compound & space group & case & method & remark & result \\
\hline
clean InAs(110) surface & - & C atom (in C6H14N; bonded to H, N and 2 C; one of 2 alike) of the adsorbed product of the step SiH3(NiPr2) → SiH3* + NiPr2*, coverage 0.64 per nm² & PBEsol ΔSCF on r²SCAN+rVV10 geometries & not checked against measurements; the product may have lower forms & core-level C 1s binding-energy shift (relative to C bonded to H, N and 2 C in gaseous SiH3(NiPr2)) -1.63 eV \\
c-Si & - & complex of a substitutional tellurium dopant and a substitutional tellurium dopant, charge +1, spin 1/2, about C3v symmetry, nucleus: Si with 4 Si at 2.36 Å, 4.48 Å from the atom with the most spin, mean of 3 alike & DD-PBE0 on HSE06 geometries & probably depends on the cell's size; the isotropic part lacks core polarization & ²⁹Si isotropic hyperfine coupling constant -19.2 MHz; anisotropic ²⁹Si hyperfine constant b (A∥ = a + 2b) 0.10 MHz \\
amorphous HfO$_{2}$ sandwiched between W(110) electrodes with 6.2 additional O atoms/nm² & - & O atom (bonded to 4 Hf at 2.08 to 2.50 Å; 2.6 Å from the defect's centre; 3.7 Å into the amorphous HfO2 from the electrode's outer plane) at interstitial O (1.4 Å outside the electrode's outer plane) in a stack & LAK ΔSCF on r²SCAN geometries & atoms' shifts narrowly missed their lab check; one small model of the interface; the stack has a lower, rebuilt form; the oxide's binding energies are probably too high & O 1s XPS peak position in binding energy (E$_{F}$ = 0, calibrated to one measured peak) 531.41 eV \\
SiGe:N (F-43m, N_N = 2.2×10²⁰ cm⁻³, 0.926% of Ge sites) & - & ordered alloy, periodic array of neutral dopants, at the undoped r2SCAN lattice, site symmetry 3m, no spin-orbit coupling & TASK on r²SCAN geometries & not checked against measurements & magnetic moment per dopant atom 1 Bohr magnetons; local magnetic moment of N 0.05 Bohr magnetons; magnetic moment μ$_{NN}$ on the neighbors of N 0.29 Bohr magnetons \\
Ru_i in amorphous SrTiO$_{3}$ & - & charge 0, mean over cells & r²SCAN+rVV10 on r²SCAN geometries & not checked against measurements; a learned potential made the glass; a lower path may be missing & activation barrier for moving 10 Å from the ground-state site 2.87 eV \\
NTa & P$\bar{6}$m2, hexagonal & chlorine interstitial defect, Cl takes a site of N and pushes that atom out, under 1 bar of Cl2, if no compound forms & RPBE on rescaled r²SCAN geometries & not checked against measurements; the small cell strains the interstitial, raising its energy & base-10 logarithm of the solid solubility of chlorine at 100 °C in atoms per matrix atom -128.5; base-10 logarithm of the solid solubility of chlorine at 400 °C in atoms per matrix atom -73.3; base-10 logarithm of the solid solubility of chlorine at 800 °C in atoms per matrix atom -47.7 \\
(110) surface of ZnF$_{2}$ & - & reaction Zn(N2H4)* + N2H4(g) → Zn(N2H4)2* at a top Zn atom (originally bonded to 5 F), 1.65 nm² cell & HSE06-D3(BJ)//r²SCAN+rVV10 & not checked against measurements; a state may be metastable & reaction energy of ligand uptake -0.66 eV \\
AlSb & F$\bar{4}$3m, cubic & cleavage on the (100) plane, cut between atomic planes 1.54 Å apart, with Al outermost on one side and Sb on the other & r²SCAN & on a k-mesh that may miss the band edges & calculated band gap at a rigid opening of 0.15 Å 1.40 eV; calculated band gap at a rigid opening of 0.3 Å 1.20 eV; calculated band gap at a rigid opening of 0.45 Å 0.94 eV; calculated band gap at a rigid opening of 0.6 Å 0.63 eV; calculated band gap at a rigid opening of 0.8 Å 0.12 eV; calculated band gap at a rigid opening of 1.05 Å 0.00 eV \\
C & Fd-3m & O on C's site next to S on C's site, charge +1, Cs symmetry & RPBE at r²SCAN's lattice & - & ⟨d(O–C)⟩ over 2 C neighbors of the defect O 1.402 angstrom; ⟨d(S–C)⟩ over 3 C neighbors of the defect S 1.697 angstrom \\
amorphous In-Zn-O with In:Zn = 2:1 & - & O atom (bonded to 2 In and 2 Zn at 1.95 to 2.24 Å), defect-free, quenched sample 5 & r²SCAN & such values missed their lab check; a learned potential made the glass & C_Q (e²qQ/h) of ¹⁷O 2.62 MHz; quadrupolar asymmetry 0.64 \\
gas-phase dissociative electron attachment e⁻ + La(NH2)(NMe2)2 → La(NMe2)2⁻ + NH2 & - & - & PBE0-D3(BJ)//ωB97X-D3(BJ) & not checked against measurements & reaction threshold energy from thermochemistry at 0 K 3.33 eV \\
reaction CH3OH* → CH3* + OH* on Rh(211) precovered with 1.7 (MeCp) per nm² & - & 1.78 nm² cell & RPBE//rev-vdW-DF2 & the layer has a lower arrangement that the search missed; a lower path, on which other bonds change too, may exist; the clean surface's cell may differ in width & change in transition-state energy from the clean surface, with both energies relative to the gas 0.25 eV \\
zinc-blende GaP & F-43m & Cu on Ga's site, net spin 1 μB at charge -1 and 0 μB at charge -2 & DD-r²SCAN & such values missed their lab check & spectral width of the emission at T = 0 K (e⁻ capture, initial q = -1) 0.13 eV; photoluminescence linewidth at 0 K for recombination of a valence-band hole with the defect in charge state -2 0.13 eV \\
3/4-ML F-covered GaN(0001) (ML = one F per top Ga) & - & reaction Ga* + F* + Ga(NMe2)3(g) → Ga(NMe2)* + GaF(NMe2)2(g) at a top Ga atom (originally bonded to 3 N and 3 F), 1.40 nm² cell & ωB97M-V//r²SCAN+rVV10 & not checked against measurements; the polar slab has an unscreened field & reaction energy of ligand uptake -0.78 eV \\
amorphous SiO$_{2}$ with 4.1 OH/nm² & - & band of the antisymmetric Hf-O stretch of OH bonded to Hf (mixed with the motion of the slab's own bonds; one mode per cell) at the reacting site before the step O-H* + O-Hf(OH)3* → (O)2Hf(OH)2* + H2O (earlier: HfCl4 binds at O-H and loses Cl as HCl, then H2O replaces the grafted group's Cl with OH, releasing HCl (three times)), 1.5 nm² cell & r²SCAN+rVV10 & such values missed their lab check in r2SCAN+rVV10; one small patch, and a learned potential made the glass; less sure, as it couples to atoms that were held & harmonic frequency ω 701 cm⁻¹; harmonic wavenumber with deuterium substituted for hydrogen 672 cm⁻¹ \\
a-In–Ga–Zn–O with cation ratio In:Ga:Zn = 10:1:1 & - & O atom (bonded to 3 In and 1 Ga; 3.68 Å from the defect) at an O vacancy (charge +2; the missing O was bonded to 2 In and 1 Zn; nearest metals Zn at 2.2 Å, In at 2.3 Å, In at 2.9 Å, Ga at 3.0 Å and In at 3.6 Å) & r²SCAN & such values missed their lab check; a learned potential made the glass & C_Q (e²qQ/h) of ¹⁷O 2.91 MHz; quadrupolar asymmetry 0.61 \\
zircon-type O$_{4}$SiZr & - & vacancy on the zirconium sublattice, net spin 1 μB at charge -1 and 0 μB at charge -2 & DD-r²SCAN & one charge is never the lowest (negative U) & generalised configuration coordinate offset ΔQ between the -1 and -2 charge states 2.21 amu^½ Å; maximum displacement of any atom between the q = -1 and q = -2 geometries 0.19 angstrom \\
TiN(001)/a-SiO$_{2}$/TiN(001) stack with 1.7 extra O atoms per nm² & - & Si atom (bonded to 3 O at 1.61 to 1.71 Å and 1 Si at 2.46 Å; 1.5 Å from the defect's centre; 3.0 Å into the amorphous SiO2 from the electrode's outer plane) at an O vacancy (3.9 Å into the amorphous SiO2 from the electrode's outer plane) in a stack & r²SCAN ΔSCF & atoms' shifts narrowly missed their lab check; one small model of the interface; the shift's zero is unsure by a few tenths of an eV; the frozen core made Si's shifts 12% too large in test molecules & Si 2p binding energy shift with respect to the average in defect-free amorphous SiO$_{2}$ at 3–5.5 Å from the metal -1.22 eV \\
the reaction Al(CH3CH(CH2)CH3)Cl* → AlCl* + CH3CH(CH2)CH3* on Al/Cu-terminated θ-CuAl2(101) & - & - & harmonic transition-state theory on r²SCAN+rVV10//rev-vdW-DF2 & the same calculation in rev-vdW-DF2 missed its lab check on barriers & log10 of the forward rate constant in s⁻¹ at 200 °C 6.9; log10 of the forward rate constant in s⁻¹ at 300 °C 7.9; log10 of the forward rate constant in s⁻¹ at 400 °C 8.5; log10 k$_{b}$ (s⁻¹ per site, unit coverages) at 300 °C 7.2 \\
a 6-atom Mg cluster on hydroxylated α-Al2O3(0001), with 15.3 bridging OH per nm² & - & lowest heaped or upright form & r²SCAN+rVV10 & - & shortest Mg-Mg bond length in the cluster 2.97 angstrom; shortest distance to a surface O atom 2.07 angstrom; overall charge state of the cluster from Bader charge analysis 0.53 e; net spin magnetization of the cluster by Hirshfeld partitioning 0.1 Bohr magnetons; cluster–support adhesion energy, E$_{adh}$ (gas-phase cluster fixed in the adsorbed geometry as reference, positive for binding) 2.55 eV \\
AlN & P6$_{3}$mc, hexagonal & cleavage through a sheet of Se on N sites in the (10-10) plane, wurtzite structure, 1.62 Se per nm² or 1 per 4 primitive cells of the plane, neutral cell, cut between atomic planes 1.79 Å apart, with Al and N outermost on both sides & r²SCAN & - & maximum atomic moment m$_{max}$ at a rigid cleavage opening of 0.25 Å 0.08 Bohr magnetons; maximum atomic moment m$_{max}$ at a rigid cleavage opening of 0.45 Å 0.08 Bohr magnetons; maximum atomic moment m$_{max}$ at a rigid cleavage opening of 0.65 Å 0.08 Bohr magnetons; maximum atomic moment m$_{max}$ at a rigid cleavage opening of 0.9 Å 0.07 Bohr magnetons; maximum atomic moment m$_{max}$ at a rigid cleavage opening of 1.4 Å 0.07 Bohr magnetons; maximum atomic moment m$_{max}$ at a rigid cleavage opening of 2.2 Å 0.07 Bohr magnetons \\
Pt(CH2CHCH2)(CH2CHCH) adsorbed on Pt(111) & - & - & RPBE//rev-vdW-DF2 & the same calculation in rev-vdW-DF2 missed its lab check & E$_{f}$ [reference phases: Pt(s), CH$_{4}$(g), H$_{2}$(g)] 6.99 eV \\
the aqueous cleavage of the Si-O bond of SiF3-OAl(OH)2(H2O) (a cluster model of a silicate of Al) by HF2⁻ & - & 3 further explicit waters, etchant at 1 mol/L, associative path & ωB97M-V/SMD//B3LYP-D4 & this method missed its lab check; includes the metal's uptake of water; the metal may hold too few waters; forms with a further bridge, which can be much lower, were left out & ΔG of the reactant complex vs. separated reactants (25 °C) -11.5 kJ/mol; first transition-state free energy referenced to the reactants at infinite separation (silicon–fluorine bond formation, 25 °C) -2.9 kJ/mol; Gibbs free energy at 25 °C of adduct intermediate Int1 referenced to the infinitely separated reactants -28.3 kJ/mol; Gibbs free energy of the second intermediate (adduct) relative to the separated reactants at 25 °C -23.7 kJ/mol; Gibbs free energy of the third transition state (Si–F bond formation with 2 H transfers) relative to the separated reactants at 25 °C -4.4 kJ/mol; Int3 adduct free energy vs. free reactants (25 °C) -58.8 kJ/mol \\
5-atom Ni cluster on hydroxylated monoclinic HfO$_{2}$($\bar{1}$11), with 2.3 terminal OH and 2.3 bridging OH per nm² & - & unreacted with the surface & PBEsol & the same calculation in r2SCAN+rVV10 missed its lab check & heaped or upright minus flat-lying energy difference -0.56 eV \\
homogeneous gas reaction in which TiH$_{2}$F$_{2}$ and BH$_{3}$ swap ligands to yield TiH$_{3}$F and BH$_{2}$F & - & - & PW6B95-D3(BJ)//ωB97X-D3(BJ) & not checked against measurements & molar reaction enthalpy Δ$_{r}$H at T = 298 K 79.9 kJ/mol \\
amorphous In-Ga oxide (In:Ga = 1:1) & - & Ga atom (bonded to 4 O; 3.79 Å from the defect) at an O vacancy holding one H (charge +1; as H on metal; the missing O was bonded to 3 In and 1 Ga; nearest metals Ga at 1.9 Å, In at 2.3 Å, In at 2.6 Å, In at 2.7 Å and Ga at 3.6 Å) & r²SCAN & such values missed their lab check; a learned potential made the glass & C_Q(⁷¹Ga) 17.7 MHz; quadrupolar asymmetry 0.77 \\
bare GaAs(001)c(4×4)α slab & - & reaction InCH3(g) → InCH3* (adsorption of a growth species), 1.28 nm² cell & HSE06-D3(BJ)//r²SCAN+rVV10 & not checked against measurements; a bond of the slab itself opens & energy change on adsorption ΔE -2.29 eV \\
β-Si3N4(0001) with 6.0 NH2 and 6.0 NH per nm² & - & etch step (*N)2SiF2 + CHF3(g) → (*N)SiF3 + *N(CHF2) (CHF3 breaking the Si-N back bond; once the site has reacted with 1 HF; the site also has a dative bond to *NH2), 1.50 nm² cell & r²SCAN+rVV10 & - & bond length d_Si–F in the product for the bond formed in the reaction 1.68 angstrom; bond length d_N–C in the product for the bond formed in the reaction 1.42 angstrom \\
splitting of Si(OH)$_{3}$–CH$_{3}$ (a cluster mimicking low-k organosilica) at the Si–C bond by OH⁻ under aqueous conditions & - & 6 further explicit waters, etchant at 1 mol/L, associative path & LC-ωPBE-D3(BJ)/SMD//B3LYP-D4 & this method missed its lab check; B3LYP-D4 and ωB97M-V disagree, so the saddle may be misplaced & activation free energy at 25 °C (largest rise from the reactants or any earlier minimum) 150.6 kJ/mol; log10 of the Eyring rate constant per bond (s⁻¹) at 25 °C and 1 M etchant -13.6 \\
clean copper (110) surface & - & ordered monolayer of the phosphonic acid C4H11O3P (R-PO(OH)2 → RPO3H* + ½ H2, R = butyl), 3.72 molecules per nm², 1 per cell & rev-vdW-DF2 & - & tail gauche bond count 0 per cell; avg. no. of bonds to substrate 3 per molecule; average length of the bonds between the molecule's oxygen and surface copper 2.06 angstrom \\
ZrN & Fm-3m & Os migration by the interstitial mechanism & r²SCAN & - & Bader charge of Os in the lowest-energy configuration -1.45 e; magnetic moment of the osmium atom in the minimum-energy configuration 0 Bohr magnetons; ground-state relaxation volume 27.4 Å^3; nearest osmium-nitrogen separation in the lowest-energy state 1.96 angstrom; nearest osmium-zirconium separation in the lowest-energy state 2.40 angstrom \\
3C-SiC & F-43m & Be on Si's site, net spin 1 μB at charge -1 and 0 μB at charge -2 & r²SCAN & such energies were too low in their lab check & vertical optical emission energy, conduction band to defect, charge -1 before capture 0.18 eV; vertical hole photoionization energy of the defect in charge state -1 1.55 eV \\